Computed values

| crystal | space group | system | method | result |
|---|---|---|---|---|
| rhombohedral HfZrSnSe<sub>6</sub> | R-3 | 100% unlike-species pairs, R-3 ordering | rev-vdW-DF2 | density of states within about 0.4 eV of the Fermi level 0.284 states/eV per atom; energy relative to the R3 order -0.266 meV/atom |
| orthorhombic V<sub>2</sub>ZrPd<sub>4</sub>Ge<sub>2</sub>Si<sub>2</sub> | Immm | - | TM | density of states within about 0.4 eV of the Fermi level 0.630 states/eV per atom; spin polarisation near the Fermi level 14.41 %; largest spin moment on one atom 1.274 μB |